Computed values

compound & space group & system & theory & calculated electronic band gap [eV] & measured \\
\hline
orthorhombic LiV₂OF₇ & No. 44 & - & r2SCAN+U & 1.37 & - \\
tetragonal Bi₂MgO₆ & No. 136 & - & r2SCANh & 0.97 & optical gap = 1.61 eV (diffuse reflectance) \\
triclinic ScTiCl₆ & No. 2 & no spin & r2SCAN+rVV10 & 0.75 & - \\
NaLu2TaO6 & P21 & - & HSE & 6.10 & - \\
rhombohedral SrPbSe₂ & No. 166 & - & r2SCANh & 2.32 & - \\
rhombohedral BeAl₂Se₄ & No. 160 & - & HSEsol & 1.52 & - \\
tetragonal TaW₆Ge & No. 140 & - & r²SCAN & 0.00 & - \\
ScOF & Pca21 & - & HSE06+D3 & 6.94 & - \\